* tetragonal FeGa₂Te₄ (P-42m), -2.4% uniaxial strain parallel to [001]: GGA-PBEsol (remark: not the ground state) net spin moment 0.55 μ_B/atom
* monoclinic Cd₂MnI₅Cl (Cm): HSE net spin moment 0.56 μ_B/atom
* tetragonal Fr₂MnI₂Cl₄ (I4/mmm), -0.5% biaxial strain parallel to (001): optB88-vdW+U net spin moment 0.34 μ_B/atom
* L12 MnNi₃, +1% uniaxial strain parallel to [110]: optB88-vdW net spin moment 1.19 μ_B/atom [expt.: unstrained MnNi3 (Pm-3m): saturation moment per atom = 1.015 μB (ordered, annealed 3 weeks at 470 C, extrapolated to infinite field and 0 K, specific magnetization)]